* Pt6CdMg3Si2 (R3m, No. 160): N12 (remark: doubtful: it includes the strain energy of another functional's geometry) energy of mixing from Mg2Pt3Si and Cd2Pt3Si in the R-3m structure -4.663 meV/atom